Simulation summary

La₂NI (space group P6₃/mmc, No. 194) by r2SCAN+rVV10 → ρ_calc 6.93 g cm⁻³, atomisation energy per atom 5.21 eV/atom, DOS(EF) 0.255 per eV per atom
cubic K₂SiH₆ by r2SCAN → ρ_calc 1.60 g cm⁻³, signed distance to the hull of all other phases (positive above) -84 meV atom⁻¹, atomisation energy per atom 2.52 eV/atom
MnNiAs (space group Cmc21) by r2SCAN → ρ_calc 7.44 g cm⁻³, signed distance to the hull of all other phases (positive above) 42 meV atom⁻¹, atomisation energy per atom 3.96 eV/atom, DOS(EF) 0.26 per eV per atom
TaNi3 (space group Pmma) by r2SCAN → ρ_calc 12.35 g cm⁻³, signed distance to the hull of all other phases (positive above) 7 meV atom⁻¹, atomisation energy per atom 5.81 eV/atom, DOS(EF) 0.48 per eV per atom
MgTi₂S₄ (space group R3m, No. 160) by r2SCAN+rVV10 → ρ_calc 3.01 g cm⁻³, signed distance to the hull of all other phases (positive above) 83 meV atom⁻¹, atomisation energy per atom 5.02 eV/atom, DOS(EF) 0.29 per eV per atom
Ti2Be (space group P4/nmm) by r2SCAN+rVV10 → ρ_calc 3.96 g cm⁻³, atomisation energy per atom 4.31 eV/atom, DOS(EF) 1.005 per eV per atom
YAlC (space group Cmcm, No. 63) by r2SCAN → ρ_calc 3.95 g cm⁻³, signed distance to the hull of all other phases (positive above) 178 meV atom⁻¹, atomisation energy per atom 5.44 eV/atom, DOS(EF) 0.19 per eV per atom
Ti₂Co₃IrBe₂ (space group Pn3̄m, No. 224) by r2SCAN → ρ_calc 8.75 g cm⁻³, signed distance to the hull of all other phases (positive above) 35 meV atom⁻¹, atomisation energy per atom 5.24 eV/atom, DOS(EF) 0.17 per eV per atom